{"compound": "Cd5SSeTe3", "space_group": "R3m", "system": "R3m-ordered, unlike-pair fraction 29%", "method": "DFT-r2SCAN", "V/N [Å³ per atom]": 31.9}